First-principles data

a (11-20)-oriented LaYCu2Si2 surface [P-3m1] (film thickness 8.3 Å) was studied in AM05 (remark: doubtful: the cells may differ in a second way, such as a distortion that only some of them made, so their differences needn't come from the stated change), where its work function equals 3.19 eV.
Within optB86b-vdW, La2Ag4AlCdIn2 [P4mm] (remark: doubtful: it includes the strain energy of another functional's geometry) is found to have an energy of mixing from LaAg2AlIn and LaAg2CdIn in the P4/mmm structure of 1.766 meV/atom.
The (010) surface of AuCuF6 [P21/c] (5.5 Å film) was studied in HSE06, where its calculated band gap equals 1.71 eV.
MnNiGe [Pnma] was studied in HSE06 (remark: doubtful: it includes the strain energy of another functional's geometry), where its formation energy equals -0.25 eV per atom.